olivine-type Mg2GeS4
functional: r2SCAN
formation energy from the elements: -1.17 eV/atom

Zn3ScGaO6 [R3m, No. 160]
functional: GW (G0W0 from r²SCAN)
calculated E_gap: 3.89 eV